First-principles data

formula	case	functional	remark	In 1s binding energy shift without final-state effects, relative to the In average in the defect-free film [eV]	initial-state In 1s core-level binding energy shift relative to the same atom in the defect-free structure [eV]
InGaZnO4 in the amorphous state	In atom (bonded to 5 O; 3.88 Å from the defect) at interstitial H (charge -1; as H on metal; nearest metals Ga at 1.6 Å, Zn at 1.8 Å, Ga at 2.9 Å, In at 3.0 Å and Ga at 3.2 Å)	r2SCAN	not checked against measurements; a learned potential made the glass; usually not the lowest form at this charge; without the cell's charged background, about 0.2 eV higher per unit of positive charge; with the core hole its sign may differ	-0.33	-0.04